DFT results

* tetragonal SmPt₂Si₂ (space group P4/nmm): DFT-r2SCAN volume 17.5 A^3/atom
* hexagonal K₃LuSi₂O₇ (space group P6₃/mmc): DFT-r2SCAN crystallographic density Dx 3.84 g cm⁻³, energy above the convex hull of competing phases -61 meV atom⁻¹, cohesive energy Ec 5.69 eV per atom
* AlB2-type plutonium diboride (space group P6/mmm): DFT-PBE E_f -0.43 eV per atom
* RbMgGaF6 (space group F-43m): DFT-r2SCAN crystallographic density Dx 4.00 g cm⁻³, energy above the convex hull of competing phases 56 meV atom⁻¹, cohesive energy Ec 4.40 eV per atom
* (101̄1)-oriented rhombohedral Cu₃CdZnIn surface (space group R3m): RPBE RPBE energy barrier for dissociative chemisorption of H₂(g) 0.68 eV, H₂ dissociation TS energy (RPBE) 0.68 eV, RPBE energy of H₂ fragments coadsorbed on neighboring sites -0.08 eV
* orthorhombic Ca₂CuSi₂ (space group Cmcm): DFT-r2SCAN crystallographic density Dx 3.05 g cm⁻³, energy above the convex hull of competing phases 20 meV atom⁻¹, cohesive energy Ec 3.98 eV per atom, electronic density of states at the Fermi level N(EF) 0.36 per eV per atom
* (Sr, As) defect pair in the Ga₂₀In₁₆N₃₆ layer (d = 25 nm): VASP (PBE+U) defect level position above Ev 1.068 eV, log₁₀ τ_SRH -8.76 s, base-10 logarithm of the internal quantum efficiency at 10 A·cm⁻² -0.467 %
* monoclinic CuP₄Se₃Cl (space group P2₁/c): r2SCAN+rVV10 volume 24.0 A^3/atom